DFT results

Crystal & Space group & System & Functional & E_vac − EF [eV] \\
\hline
UAu2Al & Pnma & (010) surface, ending in Au over Au & r2SCAN & 4.4 \\